Computed values

Formula; Space group; System; Functional; Remark; E_vac − EF [eV]
ZrCoGe (zirconium cobalt germanide); Pnma; (010) face, 9.7 Å thick layer; r²SCAN; -; 4.3
NbVSi (niobium vanadium silicide); Pnma; (001) face, 3.9 Å thick layer; r²SCAN; -; 4.4
Sc2In2S (scandium indium sulfide); R-3m; (11-20) face, 3.5 Å thick layer; GGA-PBEsol; -; 3.8
Pd-Ag compound Pd5Ag3; Fmmm; (110) face, 9.1 Å thick layer; r²SCAN; -; 5.0
TmCo2B2C; I4/mmm; (100) surface, 3.5 Å film; GGA-PBEsol; -; 4.1
Mn-Cu-Ga compound MnCuGa; P-62m; (10-10) face, 14.1 Å thick layer; r²SCAN; -; 4.4
CdCoOS; -; (100) film, around 11 Å in thickness, indices relative to the ordered structure's axes; HSE06; -; 4.4
Ti-Ru-Ni-Al compound Ti3Ru3Ni2Al2; Amm2; (010) face, 4.1 Å thick layer; HSE06; -; 4.3
La5In3; I4/mcm; (100) surface, 12.7 Å film; r²SCAN; -; 3.2
HfCo4Ge6 (hafnium cobalt germanide); I-42m; (100) face, 9.2 Å thick layer; GGA-PBEsol; -; 4.6
Y2ScAu2; P4/mbm; (101) surface, 11.8 Å film; HSE12; -; 3.2
ScHfAu4; -; (010) film, about 9 Å thick ({100} on the underlying tetragonal axes), with Ag for the outermost Au; WC; -; 3.5
Mn3Sn; P63/mmc; (0001) surface, 6.4 Å film; r²SCAN; doubtful; 4.3
ZrTi3N4; I4/mmm; (100) surface, 4.3 Å film; GGA-PBEsol; -; 2.5
Ti-Nb compound TiNb2; I4/mmm; (100) face, 11.4 Å thick layer; HSEsol; -; 3.6
Nb-Ru-In compound Nb2Ru3In; P4/mmm; (110) face, 6.7 Å thick layer; HISS; -; 4.8
GdPt2Ge2 (gadolinium platinum germanide); P4/nmm; (100) face, 6.4 Å thick layer; HSE06; -; 4.3
MoAs2; C2/m; (010) surface, 8.2 Å film; r²SCAN; -; 4.7
Ca3YZr2N6; -; (010) film, about 10 Å thick ({11-20} on the underlying hexagonal axes); GAM; -; 3.8
Mg-V-Rh compound Mg3VRh4; P4/mmm; (110) face, 4.3 Å thick layer; PBEsol+SOC; -; 3.9
LaCu2InGe (lanthanum copper indium germanide); P4/nmm; (100) face, 4.3 Å thick layer; r²SCAN; -; 4.0
Y-Cu-Zn compound Y3Cu2Zn4; -; (001) film, around 8 Å in thickness, indices relative to the ordered structure's axes; vdW-DF-cx; -; 2.8
Y-Co-Ag compound Y4CoAg; C2/c; (100) face, 8.1 Å thick layer; GGA-PBEsol; doubtful: the cells may differ in a second way, such as a distortion that only some of them made, so their differences needn't come from the stated change; 3.2
ZrTaCoSi2; I-4m2; (100) surface, 3.8 Å film; r²SCAN; doubtful; 4.0